Calculated properties

Calculations on Se on O's site in β-Ga2O3 (C2/m) (on the 4i site with 3 Ga neighbours at a mean 1.91 Å) with r2SCAN with HSE06 band edges (remark: an unsure finite-size correction; the host's gap may be too narrow) yield a transition level ε(4+/2+) measured from the VBM of 1.19 eV and a transition level ε(4+/2+) measured down from the CBM of 3.00 eV.